Calculated properties

| Compound | Case | Theory | Sn-Cl distance (breaking bond) [Å] | Order of the breaking tin-chlorine bond from Mayer analysis | H-N distance (breaking bond) [Å] | Order of the breaking hydrogen-nitrogen bond from Mayer analysis | Sn-N distance (forming bond) [Å] | MBO of the forming Sn–N bond |
|---|---|---|---|---|---|---|---|---|
| activated complex in the gas-phase protolytic reaction between Sn(NH2)Cl3 and NH3 that yields Sn(NH2)2Cl2 and HCl | singlet reaction channel | ωB97X-D3(BJ) | 3.27 | 0.19 | 1.43 | 0.26 | 2.05 | 0.87 |